{"compound": "half-Heusler ScPdSb", "space_group": "F-43m", "system": "(111) surface, ending in Sb over Pd and, on the other side, ending in Sc over Pd", "method": "r²SCAN", "average surface energy of the two slab faces [J m⁻²]": 1.61, "mean direction-averaged surface stress (tensile positive) [N/m]": 0.1}